NaSrLaTeO6 [F-43m]
functional: PBE
remark: without LO-TO splitting
top optical phonon: 750 cm-1

TaMoCo4Ni2 [Amm2]
functional: LDA
energy of formation: -0.26 eV/atom

BaS [Fm-3m], in the unit cell of PbS
functional: MACE-MPA-0 (machine-learned potential)
remark: without LO-TO splitting
top optical phonon: 202 cm-1
experimental value: unstrained BaS (NaCl type, Fm-3m): zone-centre TO phonon 158 cm⁻¹

LuTl3 [Pm-3m]
functional: WC
remark: doubtful
density of states within about 0.2 eV of the Fermi level: 0.432 states/eV per atom